Compound, System, Method, Zr-N Wiberg bond order (bond to the leaving group), Intrinsic atomic orbital charge on the central Zr [e], Intrinsic atomic orbital charge on the leaving N [e]
the third transition state in the aqueous cleavage of the Zr-N bond of Zr(OH)3-NHZr(OH)3 (a cluster model of the oxidised surface of a nitride of Zr) by H2O2 (keeping its O-O bond), "3 further explicit waters, etchant at 1 mol/L, a path on which the metal first binds the new group; at this point: H transfer", ωB97M-V/SMD//B3LYP-D4, 0.38, 1.67, -0.97